Calculations on NaCl (100) covered by ZrPtGe (100) with r2SCAN+rVV10 (remark: this method failed a lab check: work of separation) yield a separation work of 0.838 J/m².

Calculations on orthorhombic TiNbB2 in Amm2 with r2SCAN meta-GGA yield a mean atomic volume of 11 Å^3/atom.

Calculations on rhombohedral InSe (0001) covered by MgO (100) with r2SCAN+rVV10 yield a separation work of 0.296 J/m², a shortest film–substrate distance of 3.22 angstrom and an interface dipole potential of -0.257 eV.

With r2SCAN+rVV10 with HSE06 band edges, we obtain for an InF3 (01-12)/Ba5Nb4O15 (0001) junction a valence band offset E_v(InF3) − E_v(Ba5Nb4O15) of -4.89 eV and a conduction band offset E_c(InF3) − E_c(Ba5Nb4O15) of -2.55 eV.